DFT results

WC run on indium oxide (100) in No. 12, t_film = 17.4 Å (remark: doubtful: it includes the strain energy of another functional's geometry) finished: surface energy γ = 0.88 J/m^2
LDA run on As1 Ga1 In1 Sb1 (010) in No. 25, t_film = 11.0 Å (remark: doubtful: the gap is so narrow that the bands may be crossed or inverted) finished: calculated VBM–CBM gap = 0.07 eV
RPBE run on hcp sodium (0001), t_film = 15.5 Å (remark: doubtful: it includes the strain energy of another functional's geometry) finished: surface energy γ = 0.20 J/m^2; vs experiment: Na (bcc, Im-3m): mean surface energy 0.273 J/m² (polycrystal, ultrasonic measurement)
MACE-MPA-0 (machine-learned potential) run on Hf1 Pt1 Si1 in No. 62, Ta-on-Hf substitution (Ta_Hf), site fraction 1/8 finished: substitutional energy = 1.13 eV
r²SCAN run on CrPd3Co2O6 in C2/m, (010) surface, 12.8 Å film finished: calculated VBM–CBM gap = 0.00 eV
GGA-PBE run on antimony arsenide (11-20) in No. 160, t_film = 4.0 Å finished: electron work function = 4.37 eV
LDA run on gallium phosphide in No. 166, neutral native Ga interstitial (Ga_i), Ga-rich limit, 28-atom supercell finished: energy of formation = 2.68 eV
r²SCAN run on Hf1 N6 Nb4 Ta1 in No. 6, neutral N vacancy defect (Vac_N) (next to 5 Nb and 1 Ta), 24-atom host supercell finished: D(E) averaged from about 0.4 eV below to about 0.4 eV above E_F = 0.310 states/eV per atom
LDA run on Hf1 S1 Sn1 Te3 in No. 6, neutral S antisite on the Sn site (S_Sn), 24-atom supercell, referenced to the pure elements (remark: doubtful: it includes the strain energy of another functional's geometry) finished: energy of formation = 1.05 eV
GGA-PBEsol run on Pb3 Se2 Te1 (010) in No. 15, t_film = 6.6 Å finished: surface energy γ = 0.52 J/m^2
GGA-PBEsol run on Cl3 Cs2 I3 Sn1 in No. 42 finished: hole effective mass m_h* harmonically averaged over directions = 0.796 m0
GGA-PBE run on Li1 Pd2 Sn1 (110) in No. 225, t_film = 9.0 Å finished: nearest-neighbor distance averaged over all atoms = 2.671 Å, film thickness t from the outermost nuclear positions = 7.008 Å, closest atom–atom distance = 2.584 Å
LDA run on Ga1 O3 Sc1 in No. 12 finished: electron effective mass m* = 0.42 m0
PET-OMat-S (machine-learned potential) run on Al2 As1 Ga3 Sb4 in No. 44 finished: bulk modulus B_0 = 48 GPa
MACE-MPA-0 (machine-learned potential) run on Cu3 Se2 in No. 8, neutral Cu vacancy defect (Vac_Cu) (7-fold site), Cu-rich limit, 30-atom supercell finished: energy of formation = 0.46 eV
PET-MAD-S 1.6 (machine-learned potential) run on Zn8Se2TeS5 in Pm finished: shear sound speed (polycrystalline) = 2.584 km/s, Debye temperature from elastic constants = 309.4 K